Simulation summary

| crystal | space group | system | method | remark | result |
|---|---|---|---|---|---|
| CoPt$_{3}$ | R$\bar{3}$m | (11$\bar{2}$0)-oriented surface, t$_{film}$ = 4.1 Å | HSE12s | - | density of states within about 0.2 eV of the Fermi level 0.297 states/eV per atom; spin polarisation near the Fermi level -17.76 %; largest spin moment on one atom 2.616 μB |
| Cu$_{4}$Pt$_{3}$ | I4/mmm | (101)-oriented surface, t$_{film}$ = 8.2 Å | r²SCAN+SOC | - | density of states within about 0.2 eV of the Fermi level 0.707 states/eV per atom |
| CoMo$_{5}$Nb$_{6}$ | Immm | (001)-oriented surface, t$_{film}$ = 20.2 Å | r2SCAN | - | density of states within about 0.2 eV of the Fermi level 0.755 states/eV per atom |
| Co$_{2}$Mg$_{3}$Y$_{2}$ | Cmmm | (100)-oriented surface, t$_{film}$ = 7.4 Å | HSE06 | - | density of states within about 0.2 eV of the Fermi level 0.546 states/eV per atom |
| AsIrZr | P$\bar{6}$2m | (10$\bar{1}$0)-oriented surface, t$_{film}$ = 17.0 Å | HSE06 | - | density of states within about 0.2 eV of the Fermi level 0.289 states/eV per atom |
| Pd$_{8}$SbSe$_{2}$ | C2/m | (110)-oriented surface, t$_{film}$ = 7.7 Å | LDA | - | density of states within about 0.2 eV of the Fermi level 0.573 states/eV per atom |
| V5Ga3 | I-4m2 | (100) surface, 9.1 Å film | HSE06 | - | density of states within about 0.2 eV of the Fermi level 0.493 states/eV per atom |
| Cu$_{8}$Fe | I4/mmm | - | optB88-vdW | not the ground state | density of states within about 0.2 eV of the Fermi level 0.640 states/eV per atom; spin polarisation near the Fermi level -56.42 %; largest spin moment on one atom 2.641 μB |
| CoCu$_{4}$Pt$_{2}$ | Immm | (100)-oriented surface, t$_{film}$ = 5.3 Å | r2SCAN | - | density of states within about 0.2 eV of the Fermi level 0.438 states/eV per atom; spin polarisation near the Fermi level -22.45 %; largest spin moment on one atom 2.258 μB |
| Y3Ru2Ni | P4/mmm | - | MVS | - | density of states within about 0.2 eV of the Fermi level 0.371 states/eV per atom |
| B$_{2}$CRh$_{2}$Th | I4/mmm | (100)-oriented surface, t$_{film}$ = 7.7 Å | MS-B86bl | - | density of states within about 0.2 eV of the Fermi level 0.372 states/eV per atom |
| AuIn$_{2}$Pd | Fm$\bar{3}$m | (110)-oriented surface, t$_{film}$ = 9.4 Å | r2SCAN | doubtful | density of states within about 0.2 eV of the Fermi level 0.384 states/eV per atom |
| Pd2Zn3Al2 | C2/m | (100) surface, 8.7 Å film | PBEsol | - | density of states within about 0.2 eV of the Fermi level 0.381 states/eV per atom |
| ZrWGe | Pnma | (100) surface, 14.0 Å film | HSE06 | - | density of states within about 0.2 eV of the Fermi level 0.422 states/eV per atom |
| IrRu$_{2}$Si$_{3}$ | P4/mmm | (101)-oriented surface, t$_{film}$ = 8.4 Å | HSEsol | - | density of states within about 0.2 eV of the Fermi level 0.304 states/eV per atom |
| Ba2Pt2Al | R-3m | (11-20) surface, 8.7 Å film | r²SCAN+D3(BJ) | - | density of states within about 0.2 eV of the Fermi level 0.693 states/eV per atom |
| MoPd$_{3}$ | R$\bar{3}$m | (11$\bar{2}$0)-oriented surface, t$_{film}$ = 8.2 Å | PBEsol | - | density of states within about 0.2 eV of the Fermi level 1.019 states/eV per atom |
| Mn2Sn3O8 | C2/m | (110) surface, 10.5 Å film | PBEsol | - | density of states within about 0.2 eV of the Fermi level 0.129 states/eV per atom; spin polarisation near the Fermi level 77.11 %; largest spin moment on one atom 4.137 μB |
| Co$_{2}$Ni$_{2}$Pt | C2/m | - | HSE06 | - | density of states within about 0.2 eV of the Fermi level 0.371 states/eV per atom; spin polarisation near the Fermi level -45.14 %; largest spin moment on one atom 2.233 μB |
| Cr$_{4}$V$_{5}$ | I4/mmm | (110)-oriented surface, t$_{film}$ = 12.3 Å | r²SCAN+rVV10 | - | density of states within about 0.2 eV of the Fermi level 1.001 states/eV per atom |
| Nb$_{7}$Ta$_{2}$ | C2/m | - | PBEsol | - | density of states within about 0.2 eV of the Fermi level 1.448 states/eV per atom |
| C$_{2}$UW | Pnma | (001)-oriented surface, t$_{film}$ = 5.5 Å | SG4 | - | density of states within about 0.2 eV of the Fermi level 1.228 states/eV per atom |
| AlCu$_{4}$Ti$_{2}$W | P2$_{1}$/m | (010)-oriented surface, t$_{film}$ = 8.4 Å | r2SCAN | - | density of states within about 0.2 eV of the Fermi level 0.621 states/eV per atom |
| C$_{4}$CrMo$_{3}$ | Imm2 | - | HLE17 | - | density of states within about 0.2 eV of the Fermi level 0.294 states/eV per atom |